First-principles data

Formula	Case	Theory	Remark	ΔEf(min) + ΔEm(long-range) for charge state +1 [eV]
H at an interstitial site in low-density amorphous InGaZnO4, ρ = 5.24 g cm⁻³	mean over samples, Fermi level at the conduction band minimum, against ½H2	HSE06 (relaxed in HSE06)	a learned potential made the glass; the activation energy is too high, to judge by measurements	0.38